Calculated properties

1. a Ga dangling bond (backed by three N) near the interface of Si3N4 on the polar faces of GaN, 0.6 Å into the GaN from interface 1, the Ga face, (0001), of GaN against Si3N4: HSE06 hybrid DFT (remark: one site in one model; this method missed its lab check) isotropic HFCC (69Ga) of the atom with the largest spin population, charge state 0 2359.8 MHz
2. interstitial H near the interface of Al2O3 on Al0.25Ga0.75N(0001), 1.4 Å into the amorphous Al2O3 from interface 1, the Ga face, (0001), of Al0.25Ga0.75N against Al2O3, bonded to 1 H at charge +1, bonded to 1 Al + 1 Ga at charge -1: HSE06 hybrid DFT (remark: one site in one model; the defect moves or rebonds away from this site; this method missed its lab check) isotropic HFCC (69Ga) of the atom with the largest spin population, charge state 0 2931.3 MHz
3. an O vacancy with added 2 H near the interface of amorphous Al2O3 on amorphous InGa3Zn2O8, 1.1 Å into the amorphous InGa3Zn2O8 from interface 1: HSE06 hybrid DFT (remark: one site in one model; this method missed its lab check) isotropic HFCC (69Ga) of the atom with the largest spin population, charge state +1 976.2 MHz
4. O vacancy in the vicinity of the a-InGaZn4O7/a-HfO2 interface, interface 2, depth 4.0 Å into a-InGaZn4O7, CN(Ga) = 1, CN(Zn) = 2: HSE06 hybrid DFT (remark: one site in one model; this method missed its lab check) isotropic HFCC (69Ga) of the atom with the largest spin population, charge state +1 3370.4 MHz
5. O vacancy with added 2 H near the interface of amorphous SiO2 on amorphous InGaZnO4 (model 2), 3.2 Å deep in a-InGaZnO4, measured from interface 1: HSE06 hybrid DFT (remark: one site in one model; the passivant doesn't stay bonded at the defect; this method missed its lab check) isotropic HFCC (69Ga) of the atom with the largest spin population, charge state +3 4419.1 MHz
6. nitrogen vacancy near the interface of (0001)-oriented GaN with Al2O3, in GaN, 1.5 Å from interface 1 (GaN (0001), Ga face, against Al2O3), 4 Ga neighbours: HSE06 hybrid DFT (remark: one site in one model; this method missed its lab check) isotropic HFCC (69Ga) of the atom with the largest spin population, charge state 0 978.1 MHz
7. Ga dangling bond (backed by three N) with added H near the interface of SiO2 on GaN(1-100), distance from interface 1 into the GaN: 0.6 Å: HSE06 hybrid DFT (remark: one site in one model; the passivant doesn't stay bonded at the defect; the defect moves or rebonds away from this site; this method missed its lab check) isotropic HFCC (69Ga) of the atom with the largest spin population, charge state +1 3949.9 MHz